Simulation summary

We ran r²SCAN-L on MgYbGa4 (P-6m2) (remark: doubtful) and found that its density of states within about 0.4 eV of the Fermi energy is 0.187 states/eV per atom.